Computed values

compound	symmetry	theory	result
LaInTeSe	R3m	SevenNet-0 (machine-learned potential)	formation energy -1.26 eV/atom
Sr4Ni3P	Pmm2	HISS+SOC	density of states within about 0.2 eV of the Fermi level 0.377 states/eV per atom